Computed values

compound  space group  theory  magnetization M [μB/atom]
BaMg(BO3)F  P-6c2, #188  HSE06  0.0